Calculated properties

Q: What does B3LYP-D4/C-PCM with 12 explicit outer waters give for [V(H3SiO4)(H2O)5]²⁺ dissolved in water (octahedral, triplet, ligand bound by 1 O, protonated at O ×3; ligand, in any protonation state: silicate)?
A: The average V–O(ligand) bond length is 1.915 Å, the d_avg(V–OH₂) is 2.050 Å, the number of H-bonds donated by the solute to the outer waters is 10 and the total number of HBs accepted from the outer solvating waters is 2.